DFT results

At the PBEsol level, the band of the skeletal bend at Mo bonded to three N and O (mixed with the skeletal bend at N bonded to two C and Mo; 2 modes per cell) at the reacting site before the step O-Mo(NMe2)3* → O-MoH(NMe2)2* + MeN=CH2 (earlier: Mo(NMe2)4 binds at O-H and loses NMe2 as HNMe2) on α-cristobalite SiO2(101) with 4.9 single silanols per nm² (1.6 nm² cell) (remark: such values missed their lab check in r2SCAN+rVV10; less sure, as it couples to atoms that were held) shows a harmonic wavenumber (intensity-weighted mean) of 341 cm-1.